DFT results

formula, space group, functional, Pt–neighbour distance averaged over the 14 closest atoms [Å]
RuCoNiPt2Al5, Amm2, DFT-PBE, 2.775